[PBEsol] MgAgInSn [Cm]: average distance from the Sn site to its 10 nearest neighbors = 3.069 Å